First-principles data

compound	case	method	remark	result
isolated Ta⁰–Os⁰ atom pair	lowest electronic state found, relative to the separate atoms	scalar-relativistic Hartree-Fock	not checked against measurements	pair interaction energy at an interatomic distance of 0.45 Å 7333.3 eV; pair interaction energy at an interatomic distance of 0.5 Å 5150.7 eV; pair interaction energy at an interatomic distance of 0.6 Å 2598.2 eV; pair interaction energy at an interatomic distance of 0.7 Å 1402.7 eV; pair interaction energy at an interatomic distance of 0.8 Å 792.9 eV; pair interaction energy at an interatomic distance of 0.9 Å 460.1 eV
isolated Cl⁰–As⁰ atom pair	lowest electronic state found, relative to the separate atoms	scalar-relativistic r2SCAN	not checked against measurements	pair interaction energy at an interatomic distance of 1.8 Å -1.638 eV; pair interaction energy at an interatomic distance of 2 Å -3.110 eV
free pair of neutral copper atoms	lowest electronic state found, relative to the separate atoms	scalar-relativistic PBE0	not checked against measurements	pair interaction energy at an interatomic distance of 0.25 Å 8791.1 eV; pair interaction energy at an interatomic distance of 0.3 Å 5703.5 eV; pair interaction energy at an interatomic distance of 0.35 Å 3905.0 eV; pair interaction energy at an interatomic distance of 0.4 Å 2624.8 eV; pair interaction energy at an interatomic distance of 0.45 Å 1799.4 eV; pair interaction energy at an interatomic distance of 0.5 Å 1268.8 eV
an isolated pair of neutral Mn and Sb atoms	lowest electronic state found, relative to the separate atoms	scalar-relativistic PBE0	not checked against measurements	pair interaction energy at an interatomic distance of 0.3 Å 8100.8 eV; pair interaction energy at an interatomic distance of 0.35 Å 5467.6 eV; pair interaction energy at an interatomic distance of 0.4 Å 3829.3 eV; pair interaction energy at an interatomic distance of 0.45 Å 2770.6 eV; pair interaction energy at an interatomic distance of 0.5 Å 2025.1 eV; pair interaction energy at an interatomic distance of 0.6 Å 1085.9 eV
an isolated pair of neutral Sr atoms	lowest electronic state found, relative to the separate atoms	scalar-relativistic PBE0	not checked against measurements	pair interaction energy at an interatomic distance of 3.5 Å 0.447 eV; pair interaction energy at an interatomic distance of 3.75 Å 0.123 eV; pair interaction energy at an interatomic distance of 4 Å -0.057 eV
isolated Sr⁰–Sb⁰ atom pair	lowest electronic state found, relative to the separate atoms	scalar-relativistic PBE0	not checked against measurements	pair interaction energy at an interatomic distance of 1.3 Å 77.69 eV; pair interaction energy at an interatomic distance of 1.4 Å 53.73 eV; pair interaction energy at an interatomic distance of 1.5 Å 37.18 eV; pair interaction energy at an interatomic distance of 1.6 Å 25.76 eV; pair interaction energy at an interatomic distance of 1.8 Å 12.38 eV; pair interaction energy at an interatomic distance of 2 Å 5.648 eV
an isolated pair of neutral Zn and I atoms	lowest electronic state found, relative to the separate atoms	scalar-relativistic LDA	not checked against measurements	pair interaction energy at an interatomic distance of 2.2 Å -1.417 eV; pair interaction energy at an interatomic distance of 2.4 Å -1.766 eV
an isolated pair of neutral P and Hg atoms	lowest electronic state found, relative to the separate atoms	scalar-relativistic PBE0	not checked against measurements	pair interaction energy at an interatomic distance of 2 Å 1.435 eV; pair interaction energy at an interatomic distance of 2.2 Å 0.519 eV; pair interaction energy at an interatomic distance of 2.4 Å 0.048 eV; pair interaction energy at an interatomic distance of 2.6 Å -0.094 eV
isolated Mo⁰–Rh⁰ atom pair	lowest electronic state found, relative to the separate atoms	scalar-relativistic Hartree-Fock	not checked against measurements	pair interaction energy at an interatomic distance of 0.7 Å 922.5 eV; pair interaction energy at an interatomic distance of 0.8 Å 540.3 eV; pair interaction energy at an interatomic distance of 0.9 Å 316.5 eV; pair interaction energy at an interatomic distance of 1 Å 189.3 eV; pair interaction energy at an interatomic distance of 1.1 Å 115.4 eV; pair interaction energy at an interatomic distance of 1.2 Å 70.88 eV
isolated Rh⁰–Ir⁰ atom pair	lowest electronic state found, relative to the separate atoms	scalar-relativistic CCSD(T)	not checked against measurements; lacks spin-orbit coupling, which matters here	pair interaction energy at an interatomic distance of 1.8 Å 0.843 eV; pair interaction energy at an interatomic distance of 2 Å -2.049 eV; pair interaction energy at an interatomic distance of 2.2 Å -2.904 eV
an isolated pair of neutral P and W atoms	lowest electronic state found, relative to the separate atoms	scalar-relativistic Hartree-Fock	not checked against measurements; lacks spin-orbit coupling, which matters here	pair interaction energy at an interatomic distance of 1.5 Å 14.30 eV; pair interaction energy at an interatomic distance of 1.6 Å 8.559 eV; pair interaction energy at an interatomic distance of 1.8 Å 2.367 eV; pair interaction energy at an interatomic distance of 2 Å -0.041 eV
isolated Ar⁰–Ca⁰ atom pair	lowest electronic state found, relative to the separate atoms	scalar-relativistic LDA	not checked against measurements	pair interaction energy at an interatomic distance of 1.8 Å 5.279 eV; pair interaction energy at an interatomic distance of 2 Å 2.431 eV; pair interaction energy at an interatomic distance of 2.2 Å 1.128 eV; pair interaction energy at an interatomic distance of 2.4 Å 0.554 eV; pair interaction energy at an interatomic distance of 2.6 Å 0.297 eV; pair interaction energy at an interatomic distance of 2.8 Å 0.167 eV